Task: estimate the r2SCAN meta-GGA result for Al2Au2S3Se (C2, no. 5).
Answer: electron effective mass mn* (density of states) 0.56 mₑ, electron effective density of states (Nc) at 300 K 1.1e+19 cm⁻³, energy of the next conduction band above the lowest one 0.14 eV, effective mass (holes) 0.83 mₑ, hole density-of-states effective mass 1.0 mₑ and valence band effective density of states Nv at 300 K 2.5e+19 cm⁻³

Task: estimate the r2SCAN meta-GGA result for ordered Sr3Mg0.5Zn0.5 (I4/mmm, no. 139).
Answer: Sr–Mg nearest-neighbor distance 3.51 Å, Sr–Zn nearest-neighbor distance 3.51 Å and nearest-neighbour spacing d(Sr–Sr) 3.92 Å

Task: estimate the r2SCAN meta-GGA result for Ca3NiP2 (Pnma, no. 62).
Answer: volume per atom 21.4 Å³/atom

Task: estimate the r2SCAN meta-GGA result for Ag8As3S16Sb5 (P1, no. 1).
Answer: ΔHf -0.22 eV per atom